hafnium platinum sulfide (HfPtS4) (P-3m1), fixed TiPtS4 cell / r2SCAN+rVV10 / mean nearest-neighbor separation: 2.439 angstrom / mean distance d_avg of the 6 nearest atoms from the Hf site: 2.505 angstrom
rubidium perrhenate (I41/a) / DFT (PBEsol) / frequency of the lowest Γ-point optical mode (negative values denote imaginary frequencies): 42.07 cm-1 / average high-frequency dielectric constant: 2.681 / directionally averaged long-wavelength refractive index: 1.637 / optical anisotropy Δn (ne − no): 0.030
Mn2Fe3Ga4 intermetallic (P-3m1), at a pressure of 12 GPa / PBEsol+DMFT / maximum dynamically screened moment of a d shell in the paramagnetic state: 2.372 μB / max. d-shell μ_inst: 2.845 μB
SeOH2 (Pca21), at a pressure of 1.5 GPa / HSE06+BSE / n(589 nm) with excitonic effects: 2.320
CsCl-type lead selenide / DFT-LDA / ⟨vF⟩: 5.282 10⁵ m/s
SeOCl2 (P21/m), at a pressure of 2 GPa / r2SCAN+rVV10 / absorption edge at α = 10 μm⁻¹: 3.494 eV / reflectance at 589 nm: 16.16 % / RI at 589 nm: 2.344 / k (589 nm): 0.000 / RI at 193 nm: 1.199 / k (193 nm): 0.715
ordered Ba0.5Ca0.5Pb2 (Pnma), (010)-plane biaxial strain: +3% / r2SCAN meta-GGA / N(E) within ~0.4 eV of EF: 0.485 states/eV per atom / average in-plane stress (σxx + σyy)/2 (tensile > 0): 1.505 GPa
Mo2ZrS4Te2 (P-3m1) / HSE06 hybrid DFT (remark: doubtful: it includes the strain energy of another functional's geometry) / formation energy from the elements: -0.7 eV per atom
CsLaSTe (R3m), (0001)-plane biaxial strain: -3.6% / HSE06 hybrid DFT / V/N: 36 Å3/atom
Y3AsO6 (R-3) / DFT (PBEsol) (remark: without LO-TO splitting) / highest optical phonon frequency at Γ: 561 cm-1
ordered Mg0.25Cd0.25Hg0.5Se (P-1) / LC-ωPBE / calculated direct gap Eg,dir: 6.652 eV
lanthanum nickel gold germanide (La2NiAuGe4) (Amm2) / mBEEF / N(E) within ~0.2 eV of EF: 0.331 states/eV per atom